Computed values

When RaCa2Sb2 (space group #164) is calculated with SCAN, the conduction-band effective mass is 0.53 mₑ.
We ran PET-OMAD-S (machine-learned potential) on Ti2Nb2In (space group #12) and found that its Voigt–Reuss–Hill shear modulus is 35.65 GPa, its Young's modulus E in the Hill approximation is 96.96 GPa, its ν (Hill average) is 0.360, its longitudinal acoustic velocity (polycrystalline average) is 4.699 km s⁻¹, its shear sound speed (polycrystalline) is 2.199 km s⁻¹ and its Debye temperature Θ_D from the average sound velocity is 282.0 K.